Computed values

Calculations on an isolated sheet of BiSbTe3 (+3% biaxial strain in its plane) with DFT-PBEsol yield a mean nearest-neighbour distance of 3.062 Å, a geometric thickness (center to center of the outermost atoms) of 7.192 Å, a shortest Te nearest-neighbour distance of 3.012 Å and a maximum distance from Te to its first-shell neighbors of 3.239 Å.
Calculations on CoNi3Al4 (R-3m, no. 166) (+1.5% biaxial strain in the (0001) plane) with CHGNet 0.3.0 (machine-learned potential) yield an E(ε) − E(0) of 4.216 meV/atom and a mean in-plane stress σ_∥ (positive = tensile) of 3.761 GPa.
With PBE+D3(BJ), we obtain for SnTiS2Se2 (P2/m) (remark: without LO-TO splitting) a top zone-centre optical mode of 330 cm^-1.
Calculations on Ga2AlSbAs2 (P3m1, no. 156) with DFT-PBEsol yield a formation energy per atom of -0.22 eV atom⁻¹.